Relaxed structures from a DFT study of CH3 adsorbed on Si-terminated tetragonal WSi2(112) precovered with 4.0 N(CH3)2 per nm²

They can include metastable forms and reference structures, such as a clean host or a free molecule. Learned potentials proposed many of the starting structures, and made any amorphous part.

A slab (C11H33N5Si60W24), relaxed in rev-vdW-DF2 with the first 48 atoms held:
133
Lattice="12.8777 0 0 -3.2607 9.6582 0 0 0 25" pbc="T T F"
Si 3.079 3.092 6
Si 9.518 3.092 6
Si -0.154 6.311 6
Si 6.285 6.311 6
Si 3.051 9.531 6
Si 9.49 9.531 6
Si 5.51 2.3 6.67
Si 11.949 2.3 6.67
Si 2.276 5.519 6.67
Si 8.715 5.519 6.67
Si -0.957 8.739 6.67
Si 5.482 8.739 6.67
W 1.479 1.485 7.322
W 7.918 1.485 7.322
W 4.685 4.705 7.322
W 11.124 4.705 7.322
W 1.451 7.924 7.322
W 7.89 7.924 7.322
Si 3.887 0.671 7.973
Si 10.326 0.671 7.973
Si 0.654 3.89 7.973
Si 7.093 3.89 7.973
Si 3.86 7.109 7.973
Si 10.299 7.109 7.973
Si 3.085 3.098 8.643
Si 9.524 3.098 8.643
Si -0.148 6.317 8.643
Si 6.29 6.317 8.643
Si 3.057 9.537 8.643
Si 9.496 9.537 8.643
W 5.493 2.283 9.294
W 11.932 2.283 9.294
W 2.26 5.503 9.294
W 8.699 5.503 9.294
W -0.973 8.722 9.294
W 5.465 8.722 9.294
Si 1.462 1.468 9.946
Si 7.901 1.468 9.946
Si 4.668 4.688 9.946
Si 11.107 4.688 9.946
Si 1.435 7.907 9.946
Si 7.874 7.907 9.946
Si 3.893 0.676 10.616
Si 10.332 0.676 10.616
Si 0.66 3.896 10.616
Si 7.099 3.896 10.616
Si 3.866 7.115 10.616
Si 10.304 7.115 10.616
W 3.052 9.536 11.242
W 3.087 3.096 11.262
W 9.524 3.099 11.269
W -0.147 6.313 11.257
W 6.287 6.319 11.255
W 9.494 9.539 11.261
Si 5.507 2.307 11.884
Si 11.94 2.305 11.895
Si 2.289 5.508 11.885
Si 8.711 5.531 11.885
Si -0.963 8.743 11.883
Si 5.491 8.737 11.882
Si 1.424 7.895 12.745
Si 1.463 1.463 12.771
Si 7.88 1.466 12.787
Si 4.655 4.674 12.809
Si 11.112 4.681 12.789
Si 7.857 7.892 12.813
W 3.905 0.679 13.145
W 0.683 3.907 13.148
W 7.113 3.915 13.138
W 3.882 7.146 13.146
W 10.331 7.138 13.148
W 10.327 0.686 13.154
Si 2.986 9.491 13.824
Si 3.052 3.029 13.887
Si 9.5 3.053 13.88
Si -0.166 6.261 13.853
Si 6.235 6.261 13.868
Si 9.458 9.486 13.855
Si -0.747 2.221 14.528
Si 5.672 2.248 14.496
Si 8.84 5.537 14.495
Si 2.314 5.641 14.494
Si -0.798 8.692 14.518
Si 5.431 8.891 14.521
N 2.405 5.438 16.233
H 4.505 5.691 16.241
N 8.688 5.679 16.238
H 8.953 7.774 16.195
N 5.246 9.041 16.245
N 12.063 2.222 16.281
N -0.787 8.601 16.258
H 10.176 0.648 16.39
C 5.921 2.067 16.377
H 10.985 4.04 16.361
H -1.658 6.683 16.423
H 3.484 7.888 16.414
H 0.366 0.49 16.528
H 3.301 0.86 16.453
H 6.984 1.811 16.513
H 0.399 4.87 16.474
H 8.199 3.664 16.583
H 5.315 1.264 16.806
H 3.931 4.098 16.819
C 3.715 5.186 16.815
C 8.431 7.005 16.783
H 7.345 7.238 16.763
H 5.723 3.003 16.914
H 1.576 3.605 16.913
C 1.377 4.698 16.937
C 9.418 0.184 17.037
C 11.311 3.219 17.018
C 8.031 4.654 17.024
C -1.139 7.43 17.041
C 4.193 8.443 17.044
C -0.144 1.258 17.13
H 6.935 4.825 17.081
C -0.125 9.614 17.056
H 0.851 9.252 17.439
H 10.405 2.781 17.483
H -0.233 6.966 17.477
H 8.872 0.985 17.574
H 3.635 9.226 17.593
H 12.023 0.748 17.81
H 0.621 1.751 17.763
H -0.959 3.655 17.833
H 8.776 7.064 17.831
H 4.614 7.749 17.796
H 6.668 9.227 17.805
H 2.517 0.228 17.932
H 3.751 5.54 17.861
H -1.807 7.709 17.878
H 1.333 5.017 17.995
H 8.426 4.651 18.058

A slab (C11H33N5Si60W24), relaxed in rev-vdW-DF2 with the first 48 atoms held:
133
Lattice="12.8777 0 0 -3.2607 9.6582 0 0 0 25" pbc="T T F"
Si 3.079 3.092 6
Si 9.518 3.092 6
Si -0.154 6.311 6
Si 6.285 6.311 6
Si 3.051 9.531 6
Si 9.49 9.531 6
Si 5.51 2.3 6.67
Si 11.949 2.3 6.67
Si 2.276 5.519 6.67
Si 8.715 5.519 6.67
Si -0.957 8.739 6.67
Si 5.482 8.739 6.67
W 1.479 1.485 7.322
W 7.918 1.485 7.322
W 4.685 4.705 7.322
W 11.124 4.705 7.322
W 1.451 7.924 7.322
W 7.89 7.924 7.322
Si 3.887 0.671 7.973
Si 10.326 0.671 7.973
Si 0.654 3.89 7.973
Si 7.093 3.89 7.973
Si 3.86 7.109 7.973
Si 10.299 7.109 7.973
Si 3.085 3.098 8.643
Si 9.524 3.098 8.643
Si -0.148 6.317 8.643
Si 6.29 6.317 8.643
Si 3.057 9.537 8.643
Si 9.496 9.537 8.643
W 5.493 2.283 9.294
W 11.932 2.283 9.294
W 2.26 5.503 9.294
W 8.699 5.503 9.294
W -0.973 8.722 9.294
W 5.465 8.722 9.294
Si 1.462 1.468 9.946
Si 7.901 1.468 9.946
Si 4.668 4.688 9.946
Si 11.107 4.688 9.946
Si 1.435 7.907 9.946
Si 7.874 7.907 9.946
Si 3.893 0.676 10.616
Si 10.332 0.676 10.616
Si 0.66 3.896 10.616
Si 7.099 3.896 10.616
Si 3.866 7.115 10.616
Si 10.304 7.115 10.616
W 3.082 3.095 11.247
W 9.521 3.097 11.262
W -0.142 6.316 11.258
W 6.292 6.322 11.267
W 3.054 9.538 11.254
W 9.494 9.535 11.256
Si 5.515 2.302 11.88
Si 11.951 2.3 11.885
Si 2.278 5.518 11.887
Si 8.709 5.525 11.893
Si -0.965 8.748 11.895
Si 5.477 8.751 11.889
Si 1.45 1.438 12.79
Si 7.887 1.448 12.809
Si 4.654 4.677 12.79
Si 11.105 4.676 12.768
Si 1.449 7.898 12.752
Si 7.879 7.902 12.778
W 3.918 0.702 13.148
W 0.673 3.903 13.149
W 3.88 7.128 13.137
W 10.326 7.121 13.135
W 10.355 0.703 13.151
W 7.1 3.908 13.152
Si 3.031 3.023 13.839
Si 9.486 3.042 13.859
Si -0.157 6.237 13.853
Si 6.273 6.265 13.879
Si 9.475 9.444 13.876
Si 3.017 9.462 13.873
Si 12.091 2.265 14.52
Si 5.572 2.354 14.508
Si 2.52 5.399 14.504
Si 8.965 5.419 14.517
Si -0.633 8.584 14.502
Si 5.651 8.709 14.499
H 8.648 1.287 16.162
N 5.443 2.43 16.237
H 8.161 7.469 16.223
N 5.474 8.834 16.243
H 1.755 0.825 16.341
N 12.071 2.253 16.262
N 8.947 5.509 16.265
N -0.705 8.534 16.256
H 4.168 0.764 16.411
H 0.252 4.054 16.361
H 6.766 4.056 16.379
C 2.693 5.265 16.399
H 10.951 0.48 16.494
H 9.747 3.595 16.613
H 3.77 5.27 16.618
H 0.051 6.589 16.558
H 5.284 6.773 16.616
H 7.156 0.503 16.747
C 8.264 0.451 16.766
H 2.269 4.333 16.79
H 2.238 6.122 16.917
C 8.415 6.677 16.943
H -1.68 6.758 16.947
C -1.527 9.54 16.907
C 4.593 1.565 17.03
C -0.089 3.252 17.028
C 6.151 3.414 17.027
C -0.7 7.272 16.98
C 4.962 7.735 17.037
H -2.583 9.212 16.973
C 11.409 1.274 17.1
H 3.853 7.745 17.079
C 9.413 4.482 17.171
H 3.765 2.138 17.494
H 0.79 2.814 17.544
H 7.498 6.419 17.51
H 5.444 4.054 17.593
H 10.619 1.75 17.711
H 9.144 7.092 17.666
H 8.596 0.585 17.811
H 12.125 0.812 17.805
H 5.172 1.094 17.849
H 6.809 2.919 17.769
H -0.739 3.695 17.806
H 10.271 4.846 17.77
H 2.097 0.079 17.933
H 8.625 4.176 17.885
H -0.434 7.451 18.038
H 5.341 7.805 18.074

A slab (C11H33N5Si60W24), relaxed in rev-vdW-DF2 with the first 48 atoms held:
133
Lattice="12.8777 0 0 -3.2607 9.6582 0 0 0 25" pbc="T T F"
Si 3.079 3.092 6
Si 9.518 3.092 6
Si -0.154 6.311 6
Si 6.285 6.311 6
Si 3.051 9.531 6
Si 9.49 9.531 6
Si 5.51 2.3 6.67
Si 11.949 2.3 6.67
Si 2.276 5.519 6.67
Si 8.715 5.519 6.67
Si -0.957 8.739 6.67
Si 5.482 8.739 6.67
W 1.479 1.485 7.322
W 7.918 1.485 7.322
W 4.685 4.705 7.322
W 11.124 4.705 7.322
W 1.451 7.924 7.322
W 7.89 7.924 7.322
Si 3.887 0.671 7.973
Si 10.326 0.671 7.973
Si 0.654 3.89 7.973
Si 7.093 3.89 7.973
Si 3.86 7.109 7.973
Si 10.299 7.109 7.973
Si 3.085 3.098 8.643
Si 9.524 3.098 8.643
Si -0.148 6.317 8.643
Si 6.29 6.317 8.643
Si 3.057 9.537 8.643
Si 9.496 9.537 8.643
W 5.493 2.283 9.294
W 11.932 2.283 9.294
W 2.26 5.503 9.294
W 8.699 5.503 9.294
W -0.973 8.722 9.294
W 5.465 8.722 9.294
Si 1.462 1.468 9.946
Si 7.901 1.468 9.946
Si 4.668 4.688 9.946
Si 11.107 4.688 9.946
Si 1.435 7.907 9.946
Si 7.874 7.907 9.946
Si 3.893 0.676 10.616
Si 10.332 0.676 10.616
Si 0.66 3.896 10.616
Si 7.099 3.896 10.616
Si 3.866 7.115 10.616
Si 10.304 7.115 10.616
W 3.056 9.534 11.246
W 3.084 3.095 11.26
W 9.522 3.099 11.263
W -0.147 6.317 11.263
W 6.292 6.319 11.264
W 9.493 9.537 11.256
Si 5.509 2.303 11.881
Si 11.954 2.3 11.885
Si 2.27 5.519 11.888
Si 8.709 5.527 11.886
Si 5.49 8.741 11.888
Si -0.967 8.751 11.891
Si 1.452 1.443 12.806
Si 7.895 1.45 12.779
Si 4.669 4.677 12.773
Si 11.103 4.683 12.78
Si 1.443 7.893 12.756
Si 7.866 7.899 12.8
W 7.104 3.901 13.149
W 3.883 7.128 13.128
W 10.32 7.13 13.135
W 3.926 0.696 13.152
W 10.35 0.702 13.154
W 0.669 3.903 13.152
Si 3.035 9.454 13.837
Si 3.056 3.029 13.858
Si 9.477 3.051 13.867
Si -0.158 6.247 13.871
Si 6.255 6.266 13.879
Si 9.458 9.457 13.878
Si 5.689 2.241 14.511
Si 12.041 2.332 14.513
Si 2.562 5.391 14.514
Si 8.897 5.455 14.499
Si -0.702 8.635 14.49
Si 5.532 8.773 14.505
H 2.352 1.138 16.242
N 5.79 2.104 16.241
N 8.861 5.571 16.247
H 7.918 7.449 16.233
N -0.849 8.687 16.235
H 10.483 0.882 16.339
N 11.976 2.339 16.253
N 2.573 5.437 16.262
H 1.763 7.389 16.282
H 4.636 0.347 16.409
H 0.554 3.847 16.421
H 7.034 3.791 16.376
C 5.3 8.782 16.402
H -1.021 6.604 16.526
H 3.446 3.54 16.56
H 10.129 3.935 16.575
H 8.116 0.09 16.689
H 4.62 7.973 16.699
H 0.871 0.348 16.846
C 1.978 0.284 16.826
C 8.037 6.573 16.89
H 6.25 8.668 16.942
C 5.206 1.043 17.039
C 11.142 1.437 17.018
C 6.616 3.005 17.021
C 2.13 6.62 16.978
C -1.317 7.549 17.004
C -0.04 3.18 17.063
C 3.19 4.45 17.123
C 9.561 4.682 17.148
H 7.023 6.192 17.141
H -2.419 7.552 17.099
H 7.453 2.455 17.496
H 5.993 0.471 17.568
H 11.746 0.708 17.595
H 4.126 4.841 17.571
H 2.947 7.061 17.581
H 10.511 1.99 17.742
H 0.651 2.571 17.677
H 1.306 6.367 17.674
H 4.527 1.458 17.809
H 6.031 3.482 17.832
H -0.636 3.803 17.759
H 8.872 4.15 17.83
H 10.278 5.242 17.78
H 8.506 6.919 17.83
H 2.346 0.373 17.865
H 2.516 4.17 17.956
H -0.882 7.575 18.021

A slab (C11H33N5Si60W24), relaxed in rev-vdW-DF2 with the first 48 atoms held:
133
Lattice="12.8777 0 0 -3.2607 9.6582 0 0 0 25" pbc="T T F"
Si 3.079 3.092 6
Si 9.518 3.092 6
Si -0.154 6.311 6
Si 6.285 6.311 6
Si 3.051 9.531 6
Si 9.49 9.531 6
Si 5.51 2.3 6.67
Si 11.949 2.3 6.67
Si 2.276 5.519 6.67
Si 8.715 5.519 6.67
Si -0.957 8.739 6.67
Si 5.482 8.739 6.67
W 1.479 1.485 7.322
W 7.918 1.485 7.322
W 4.685 4.705 7.322
W 11.124 4.705 7.322
W 1.451 7.924 7.322
W 7.89 7.924 7.322
Si 3.887 0.671 7.973
Si 10.326 0.671 7.973
Si 0.654 3.89 7.973
Si 7.093 3.89 7.973
Si 3.86 7.109 7.973
Si 10.299 7.109 7.973
Si 3.085 3.098 8.643
Si 9.524 3.098 8.643
Si -0.148 6.317 8.643
Si 6.29 6.317 8.643
Si 3.057 9.537 8.643
Si 9.496 9.537 8.643
W 5.493 2.283 9.294
W 11.932 2.283 9.294
W 2.26 5.503 9.294
W 8.699 5.503 9.294
W -0.973 8.722 9.294
W 5.465 8.722 9.294
Si 1.462 1.468 9.946
Si 7.901 1.468 9.946
Si 4.668 4.688 9.946
Si 11.107 4.688 9.946
Si 1.435 7.907 9.946
Si 7.874 7.907 9.946
Si 3.893 0.676 10.616
Si 10.332 0.676 10.616
Si 0.66 3.896 10.616
Si 7.099 3.896 10.616
Si 3.866 7.115 10.616
Si 10.304 7.115 10.616
W 6.287 6.316 11.245
W 3.052 9.538 11.244
W 3.083 3.096 11.251
W 9.522 3.099 11.269
W -0.147 6.317 11.261
W 9.497 9.541 11.271
Si 5.512 2.303 11.884
Si 11.94 2.31 11.888
Si 2.283 5.519 11.879
Si 8.716 5.52 11.895
Si -0.955 8.733 11.888
Si 5.489 8.738 11.881
Si 1.456 1.475 12.759
Si 7.883 1.467 12.786
Si 4.644 4.675 12.789
Si 11.094 4.687 12.815
Si 1.416 7.9 12.778
Si 7.86 7.903 12.794
W 3.908 0.695 13.15
W 0.684 3.915 13.143
W 7.104 3.912 13.146
W 3.882 7.143 13.139
W 10.315 7.133 13.148
W 10.337 0.685 13.15
Si 6.208 6.288 13.837
Si 2.979 9.512 13.832
Si 3.024 3.056 13.862
Si 9.465 3.069 13.88
Si -0.206 6.277 13.878
Si 9.451 9.524 13.875
Si 12.005 2.348 14.509
Si 5.493 2.436 14.526
Si 2.315 5.638 14.486
Si 8.565 5.774 14.519
Si -0.957 8.866 14.501
Si 5.377 8.968 14.514
N 2.478 5.466 16.213
H 4.465 6.178 16.242
N -0.887 8.67 16.245
H 1.213 8.851 16.249
N 5.51 2.372 16.267
N 12.007 2.441 16.262
H 10.849 4.194 16.288
N 5.293 9.036 16.25
H 10.444 0.278 16.356
H 7.44 3.199 16.353
C 8.316 5.925 16.411
H 0.707 1.07 16.541
H 3.627 1.449 16.507
H 0.567 4.642 16.499
H 3.373 8.191 16.458
H 9.954 8.229 16.524
H 8.218 6.996 16.647
H 7.391 5.421 16.718
H 4.281 4.493 16.777
C 3.812 5.493 16.802
H 0.612 7.271 16.814
C 0.414 8.361 16.823
H -1.818 6.892 16.947
C 6.641 2.866 17.03
C 11.135 3.366 16.956
C 1.553 4.655 16.981
H 9.157 5.521 16.993
C -1.948 7.995 16.967
C 6.378 9.605 17.026
C -0.086 1.571 17.116
C 4.451 1.854 17.112
H 1.899 3.605 17.06
C 4.129 8.717 17.056
H 10.2 2.89 17.322
H 3.672 9.636 17.47
H 9.294 0.822 17.611
H 12.182 0.79 17.613
H 7.048 2.074 17.688
H 6.349 3.713 17.684
H 6.786 8.865 17.744
H 4.832 1.052 17.77
H 4.046 2.648 17.77
H -1.226 3.803 17.832
H 0.405 2.158 17.915
H 3.757 5.83 17.852
H 4.407 8.071 17.908
H 0.464 8.709 17.872
H 1.448 5.059 18.006
H -1.955 8.319 18.024

A slab (C10H30N5Si60W24), relaxed in rev-vdW-DF2 with the first 48 atoms held:
129
Lattice="12.8777 0 0 -3.2607 9.6582 0 0 0 25" pbc="T T F"
Si 3.079 3.092 6
Si 9.518 3.092 6
Si -0.154 6.311 6
Si 6.285 6.311 6
Si 3.051 9.531 6
Si 9.49 9.531 6
Si 5.51 2.3 6.67
Si 11.949 2.3 6.67
Si 2.276 5.519 6.67
Si 8.715 5.519 6.67
Si -0.957 8.739 6.67
Si 5.482 8.739 6.67
W 1.479 1.485 7.322
W 7.918 1.485 7.322
W 4.685 4.705 7.322
W 11.124 4.705 7.322
W 1.451 7.924 7.322
W 7.89 7.924 7.322
Si 3.887 0.671 7.973
Si 10.326 0.671 7.973
Si 0.654 3.89 7.973
Si 7.093 3.89 7.973
Si 3.86 7.109 7.973
Si 10.299 7.109 7.973
Si 3.085 3.098 8.643
Si 9.524 3.098 8.643
Si -0.148 6.317 8.643
Si 6.29 6.317 8.643
Si 3.057 9.537 8.643
Si 9.496 9.537 8.643
W 5.493 2.283 9.294
W 11.932 2.283 9.294
W 2.26 5.503 9.294
W 8.699 5.503 9.294
W -0.973 8.722 9.294
W 5.465 8.722 9.294
Si 1.462 1.468 9.946
Si 7.901 1.468 9.946
Si 4.668 4.688 9.946
Si 11.107 4.688 9.946
Si 1.435 7.907 9.946
Si 7.874 7.907 9.946
Si 3.893 0.676 10.616
Si 10.332 0.676 10.616
Si 0.66 3.896 10.616
Si 7.099 3.896 10.616
Si 3.866 7.115 10.616
Si 10.304 7.115 10.616
W 3.058 9.531 11.245
W 3.082 3.096 11.262
W 9.523 3.092 11.271
W -0.145 6.316 11.264
W 6.288 6.319 11.26
W 9.485 9.539 11.261
Si 5.508 2.302 11.876
Si 11.951 2.297 11.884
Si 2.271 5.517 11.88
Si 8.711 5.528 11.883
Si 5.487 8.742 11.871
Si -0.964 8.752 11.887
Si 1.45 1.441 12.818
Si 7.889 1.459 12.767
Si 4.662 4.675 12.781
Si 11.103 4.681 12.782
Si 1.446 7.896 12.758
Si 7.879 7.897 12.78
W 3.923 0.695 13.149
W 7.102 3.902 13.143
W 10.325 7.13 13.132
W 10.356 0.709 13.19
W 0.667 3.902 13.16
W 3.888 7.132 13.151
Si 3.029 9.488 13.839
Si 3.059 3.027 13.863
Si 9.472 3.067 13.875
Si -0.162 6.249 13.866
Si 6.286 6.241 13.869
Si 9.484 9.461 13.883
Si 5.544 8.73 14.338
Si 5.66 2.265 14.504
Si 12.056 2.325 14.536
Si 2.499 5.402 14.494
Si 8.914 5.465 14.502
Si -0.681 8.621 14.495
N 5.759 2.143 16.234
N 2.535 5.506 16.244
N 8.866 5.636 16.244
H 1.997 7.548 16.224
H 7.921 7.522 16.153
N -0.775 8.662 16.242
H 2.294 1.103 16.252
N 11.959 2.307 16.274
H 4.648 0.357 16.406
H 10.509 0.784 16.373
H 6.964 3.86 16.37
H 0.477 3.871 16.468
H 3.11 3.508 16.613
H 9.985 3.905 16.635
H -0.711 6.575 16.554
H 0.9 0.228 16.946
C 2.006 0.23 16.859
C 8.095 6.699 16.864
C 2.521 6.824 16.864
C 5.289 1.013 17.011
C 11.138 1.389 17.042
C 6.63 3.018 16.993
C -1.073 7.491 17.046
C -0.085 3.166 17.098
C 3.133 4.495 17.098
H 3.546 7.211 17.051
C 9.496 4.727 17.178
H 7.106 6.34 17.223
H -2.159 7.379 17.22
H 7.525 2.469 17.35
H 4.192 4.73 17.329
H 6.142 0.413 17.39
H 11.761 0.703 17.65
H 10.477 1.938 17.74
H 0.634 2.574 17.696
H 8.634 7.116 17.735
H -0.703 3.749 17.807
H 10.27 5.245 17.778
H 1.992 6.776 17.834
H 2.431 0.348 17.873
H 4.708 1.357 17.888
H 6.107 3.419 17.884
H 8.767 4.295 17.89
H -0.572 7.57 18.029
H 2.585 4.426 18.057
